First-principles data

HSE06 gives a neutral Ga-on-Li antisite (site 1 of 2) in Li2InGaSe4 (I-4) (40-atom cell, from the pure elements) (remark: doubtful: it includes the strain energy of another functional's geometry) a defect formation enthalpy ΔHf of 3.2 eV.